Crystal & Space group & System & Method & Remark & Result \\
\hline
intermetallic Nb2RhAl3 & P63/mmc & neutral point defect V_Al, 36-atom host supercell, chemical potentials taken from the elemental phases & HSE06 & doubtful: it includes the strain energy of another functional's geometry & formation energy 3.33 eV \\
Rb2CoO3 (rubidium cobalt oxide) & Cmce & (110) surface plane, 7.8 Å thick layer & PBEsol & not the ground state & electron affinity χ 3.01 eV \\
molybdenum ditelluride & P-6m2 & point defect As_Te (site 2 of 3), x_As = 4.17% & r2SCAN+rVV10 & - & calculated electronic gap between occupied and empty levels 0.000 eV \\
Ta10Nb3 & P-1 & neutral Ta vacancy (next to 8 Ta), 26-atom cell, Ta-rich & optB88-vdW & doubtful: it includes the strain energy of another functional's geometry & formation energy 2.85 eV \\
intermetallic Y2PdAg & P4/mmm & neutral point defect V_Y, calculated in a cell of 32 atoms & r2SCAN+SOC & - & DOS near EF (about ±0.4 eV) 0.676 states/eV per atom \\
In3AlAs2Sb2 & R3m & - & HSE06 & - & calculated electronic gap between occupied and empty levels 0.179 eV \\
GeS2O8 & C2/m & neutral point defect Li_i, 33-atom host supercell, chemical potentials taken from the elemental phases & r2SCAN+D3(BJ) & doubtful & formation energy -2.51 eV \\
CsRbK2Lu4P4O2 & Amm2 & - & r2SCAN & - & CBM effective mass 0.36 m0 \\
double perovskite CaHe2ZrF6 & - & (110) surface plane, 9.0 Å thick layer & HSE06 & - & E_surf 0.57 J/m² \\
intermetallic Ru5Co7 & P3m1 & - & r2SCAN & - & cell parameter a 2.620 Å; lattice parameter c 24.41 Å \\
intermetallic MnAgZn & P4/nmm & (100) surface plane, 6.9 Å thick layer & PBEsol & doubtful & workfunction 4.07 eV \\
intermetallic Ba2Mg6Sn3 & P-62m & (10-10) surface plane, 15.1 Å thick layer & PBEsol & - & DOS near EF (about ±0.2 eV) 0.374 states/eV per atom \\